{"formula": "bulk NiF2", "sg": "P42/mnm", "case": "etch reaction NiF2(s) + C2H6(g) → NiF(C2H5)(g) + HF(g)", "xc": "r2SCAN+rVV10", "remark": "another spin state is close in energy", "overall reaction energy per atom removed [eV]": 4.69}
{"formula": "Zr(N(CH3)2)3 adsorbed on Al-terminated D023-ZrAl3(110)", "xc": "optB88-vdW//rev-vdW-DF2", "remark": "the same calculation in rev-vdW-DF2 missed its lab check", "formation energy (against Zr(s), CH4(g), NH3(g) and H2(g)) [eV]": 1.62}
{"formula": "aqueous cleavage of the Si-O bond of Si(OH)₂-O in the ring Si(OH)₂O(SiH₂O)₄ (a cluster model of SiO₂) by H₂PO₄⁻", "case": "plus 3 explicit H2O, etchant conc. 1 M, proceeding associatively on a path other than the lowest found", "xc": "LC-ωPBE-D3(BJ)/SMD//B3LYP-D4", "remark": "this method missed its lab check", "Gibbs energy barrier at 25 °C (largest rise from the reactants or any minimum reached first) [kJ/mol]": 59.3}
{"formula": "CH₃OH adsorbed on Ru(0001) precovered with 1.3 hfac per nm²", "case": "1.59 nm² cell, hfac: hexafluoroacetylacetonate", "xc": "rev-vdW-DF2", "shortest bond from adsorbate O to surface Ru [Å]": 2.16, "C-H bond length within the adsorbate [Å]": 1.10, "C-O bond length within the adsorbate [Å]": 1.44, "O-H bond length within the adsorbate [Å]": 0.99}
{"formula": "a-SiO₂/a-InGaZnO₄ stack", "case": "Ga atom (bonded to 3 O at 1.83 to 1.89 Å and 1 N at 1.91 Å; bonded to the added N; 2.7 Å into the amorphous InGaZnO4 from the interface) at an O vacancy with added N (charge 0; spin moment 1 μB; 1.3 Å into the amorphous InGaZnO4 from the interface) in a stack", "xc": "HSE06", "remark": "one small model of the interface", "intrinsic-atomic-orbital (IAO) charge of Ga (ground state) [e]": 1.01}
{"formula": "amorphous Ga-Zn oxide (Ga:Zn = 1:2)", "case": "Ga atom (neighbours O at 1.84, 1.86 and 1.89 Å; H at 1.56 Å; nearest metal Zn at 2.77 Å; 1.56 Å from the defect) at an O vacancy with one H 3.8 Å away (charge -1; as H on metal; the missing O was bonded to 2 Ga and 1 Zn; the metals nearest to the vacant site are Zn at 1.7 Å, Ga at 1.8 Å, Zn at 2.1 Å, Zn at 2.4 Å and Zn at 2.8 Å)", "xc": "HSE06 ΔSCF on r2SCAN geometries", "remark": "not checked against measurements; a learned potential made the glass; metals trap two of the electrons, and in HSE06 such forms are almost never as stable as charge +1; without the cell's charged background, about 0.2 eV higher per unit of positive charge", "core-level Ga 2p binding-energy shift (relative to its element's mean in the defect-free film) [eV]": -0.40}
{"formula": "ferroelectric LiTaO3", "sg": "R3c", "case": "Sc on Li's site", "xc": "r2SCAN", "Bader charge of the Sc atom (defect charge +2) [e]": 2.11}
{"formula": "baddeleyite-type HfO₂", "case": "silicon–silicon complex (Si(Hf)–Si(Hf)), N↑ − N↓ equivalent to 0 μB at q = -2 and 1 μB at q = -3, higher-lying local minimum at q = -2", "xc": "HSE06", "remark": "a lower electronic state was found; one charge is never the lowest (negative U); the pair isn't bound at some charges; such energies were too low in their lab check", "vertical photoionization energy (electron release from charge -3) [eV]": 2.36}
{"formula": "SiH2(NHtBu)2 adsorbed on bare GaN(10-10)", "case": "coverage 0.55 per nm², intact", "xc": "rev-vdW-DF2//r2SCAN+rVV10", "remark": "not checked against measurements; partly dissociated, with a bond stretched by over 18%", "adsorption energy (negative if bound) [eV]": -3.39}
{"formula": "bixbyite In2O3", "sg": "Ia-3", "case": "P on O's site, charge +2, spin 1/2, about C1 symmetry", "xc": "DD-PBE0 on HSE06 geometries", "remark": "this charge is never the stable one", "net spin on all the In atoms [electrons]": 0.09, "net spin on all the O atoms [electrons]": 0.32, "net spin on all the P atoms [electrons]": 0.60}
{"formula": "4H-SiC (P63mc) at a substitutional Sb doping level of 3.8×10²⁰/cm³ (0.781% of C lattice sites)", "case": "periodic array of neutral dopants, hexagonal site next to 4 Si, undoped r2SCAN lattice, site symmetry 3m", "xc": "r2SCAN", "remark": "not checked against measurements; another form is close in energy, and other methods may prefer it", "lattice strain along c if the cell were freed [%]": 0.307, "lattice strain perpendicular to c if the cell were freed [%]": 0.281, "linear lattice strain per dopant density [Å³]": 7.67, "computed change in the band gap from the dopants' lattice strain alone [eV]": -0.001}
{"formula": "bond scission of adsorbed CH₃NCH that gives CH₂NCH* and H* on platinum (111)", "xc": "r2SCAN+rVV10//rev-vdW-DF2", "remark": "the same calculation in rev-vdW-DF2 missed its lab check", "activation barrier from the adsorbed reactant [eV]": 0.81}
{"formula": "amorphous ternary oxide containing gallium and zinc in a mole ratio of 5 to 1", "case": "O atom (of those within 4 Å) whose 1s level changes most at an O vacancy (charge 0)", "xc": "LAK with a full core hole on r2SCAN geometries", "remark": "such values missed their lab check; a learned potential made the glass; some sites include a lasting rearrangement of the glass", "shift of the centroid of the O K-edge absorption (relative to the same atom without the defect, mean over 32 sites) [eV]": -0.09, "shift of the centroid of the O K-edge absorption (relative to the same atom without the defect, lowest of 32 sites) [eV]": -0.68, "shift of the centroid of the O K-edge absorption (relative to the same atom without the defect, highest of 32 sites) [eV]": 0.34, "scatter (1σ) of the shift of the centroid of the O K-edge absorption (over 32 sites) [eV]": 0.23, "shift of the centroid of the O K-edge absorption (relative to the same atom without the defect, mean over the 3 sites where it's bonded to 2 Ga) [eV]": -0.41, "shift of the centroid of the O K-edge absorption (relative to the same atom without the defect, mean over the 14 sites where it's bonded to 2 Ga and 1 Zn) [eV]": -0.01}
{"formula": "gaseous RhCp(C2H4)(CO)", "case": "name: carbonyl(cyclopentadienyl)(ethylene)rhodium", "xc": "binary-encounter-Bethe (BEB) theory on G0W0 levels//ωB97X-D3(BJ)", "remark": "not checked against measurements", "total electron-impact ionization cross section at 8 eV [Å²]": 0.111, "total electron-impact ionization cross section at 10 eV [Å²]": 1.02, "total electron-impact ionization cross section at 12 eV [Å²]": 2.62, "total electron-impact ionization cross section at 15 eV [Å²]": 5.51, "total electron-impact ionization cross section at 20 eV [Å²]": 11.2, "total electron-impact ionization cross section at 30 eV [Å²]": 19.6}
{"formula": "a regular Si-Si bond near the interface of Si4O5N2 on Si(001)", "case": "1.0 Å into the Si from interface 1, total charge 0, reaction: Si-Si + H2S → Si-SH + H-Si", "xc": "r2SCAN+rVV10", "remark": "one path at one site in one model; not checked against measurements", "forward barrier [eV]": 1.60, "reverse barrier [eV]": 0.96, "reaction energy (final less initial state) [eV]": 0.64}
{"formula": "beta-Ga₂O₃", "sg": "C2/m, #12", "case": "nitrogen–tin complex (N(O)–Sn(Ga)), charge +1, spin 1/2, on the Ga site with 6 O at a mean 2.00 Å and the O site with 3 Ga at a mean 1.87 Å, about Cs symmetry, nucleus: Ga with 3 O at 1.82 to 1.85 Å and 1 N at 1.89 Å, 1.89 Å from the atom with the most spin, mean of 2 alike", "xc": "DD-PBE0 on HSE06 geometries", "quadrupole coupling eQVzz/h of ⁶⁹Ga [MHz]": 15.6, "net spin on the atom (in its Voronoi cell) [electrons]": -0.002}
{"formula": "near-interface Si dangling bond (back bonds: 2 Si, 1 O) in HfO₂ on Si(001)", "case": "0.6 Å into the Si from interface 2, the lower (001) face of Si against HfO2, total charge 0, reaction: Si• + H2O → Si-OH + H", "xc": "r2SCAN+rVV10", "remark": "one path at one site in one model; the released atom ends up bonded, not free; the start was held apart, and is no minimum; the path dips below its start; not checked against measurements", "reaction energy (final less initial state) [eV]": -0.58}
{"formula": "adsorbed In cluster of size n = 3 on Ir(111)", "case": "lowest-energy structure found, unreacted with the surface", "xc": "r2SCAN+rVV10", "remark": "this method missed its lab check", "binding energy per atom against isolated adatoms (positive if bound) [eV]": 0.07, "energy to detach one atom as an isolated adatom [eV]": 0.15, "binding energy per atom against free atoms (positive if bound) [eV]": 3.73}
{"formula": "amorphous ternary oxide containing indium and gallium in a mole ratio of 2 to 1", "case": "Ga atom (bonded to 6 O; to 5 O without the defect; 2.58 Å from the defect) at an O vacancy holding two H (charge +2; as one H on metal and a hydroxyl; the missing O was bonded to 2 In and 1 Ga; nearest metals Ga at 1.9 Å, In at 2.2 Å, In at 2.2 Å, In at 3.4 Å and In at 3.7 Å)", "xc": "r2SCAN", "remark": "not checked against measurements; a learned potential made the glass; without the cell's charged background, about 0.2 eV higher per unit of positive charge; with the core hole its sign may differ", "initial-state Ga 1s binding-energy shift (relative to its element's mean in the defect-free film) [eV]": 0.25, "initial-state Ga 1s binding-energy shift (relative to the same atom without the defect) [eV]": 0.38}
{"formula": "gas-phase dissociation Sn(OH)(iPr-amd) → Sn(OH) + iPr-amd", "case": "iPr-amd: N,N'-diisopropylacetamidinato", "xc": "ωB97M-V//ωB97X-D3(BJ)", "remark": "not checked against measurements", "bond dissociation energy at 0 K [eV]": 3.58}
{"formula": "gaseous Me2C=CH2", "case": "name: isobutene", "xc": "binary-encounter-Bethe (BEB) theory on G0W0 levels//ωB97X-D3(BJ)", "remark": "not checked against measurements", "total electron-impact ionization cross section at 10 eV [Å²]": 0.0689, "total electron-impact ionization cross section at 12 eV [Å²]": 0.386, "total electron-impact ionization cross section at 15 eV [Å²]": 1.32, "total electron-impact ionization cross section at 20 eV [Å²]": 3.85, "total electron-impact ionization cross section at 30 eV [Å²]": 7.59, "total electron-impact ionization cross section at 50 eV [Å²]": 10.6}
{"formula": "Bi at the coincidence boundary between Cu (111) and hexagonal wurtzite AlN (0001̄) terminated by N", "case": "A = 0.72 nm² per solute, coincidence lattice of 13:9 surface meshes, azimuthal rotation 13.9°, AlN strained by -2.2% and -2.2%", "xc": "r2SCAN", "remark": "not checked against measurements; an idealized interface, with no sites tried inside the AlN; the cell's two interfaces act on each other across the thin layer; may depend strongly on the coverage; the fracture surfaces are metastable; the conductor would break within itself first; includes a transfer of charge that parted faces wouldn't have", "free-surface segregation energy from a substitutional site in bulk Cu (negative if bound) (solute on the AlN fracture surface) [eV]": -5.22}
{"formula": "corundum (Al₂O₃)", "case": "gallium–hydrogen complex (Ga(Al)–Hᵢ), energetically preferred configuration in each charge state", "xc": "r2SCAN", "remark": "not checked against measurements", "lowest principal value of the elastic dipole (positive if it expands the crystal) (charge -1, Fermi level at the valence band top) [eV]": -2.6, "middle principal value of the elastic dipole (positive if it expands the crystal) (charge -1, Fermi level at the valence band top) [eV]": 21.0, "highest principal value of the elastic dipole (positive if it expands the crystal) (charge -1, Fermi level at the valence band top) [eV]": 21.0}
{"formula": "CH adsorbed on Ru/Si-terminated CsCl-type RuSi(110) precovered with 14.4 Si per nm²", "case": "0.97 nm² surface supercell", "xc": "rev-vdW-DF2", "remark": "the surface itself rearranges; an adsorbed state may be short-lived", "shortest bond from adsorbate C to surface Si [Å]": 1.89, "C-H bond length within the adsorbate [Å]": 1.10}